Within optB88-vdW//rev-vdW-DF2, adsorbed PF<sub>3</sub> on the mixed Ru/Si-terminated (110) surface of CsCl-type RuSi with a precoverage of 12.3 Si atoms per nm² (surface cell area 0.97 nm²) (remark: the same calculation in rev-vdW-DF2 missed its lab check on clean surfaces) is found to have an E<sub>ads</sub> (negative if bound) of -0.49 eV and a change in adsorbate binding energy from the clean surface (positive = weakened, negative = strengthened) of 1.04 eV.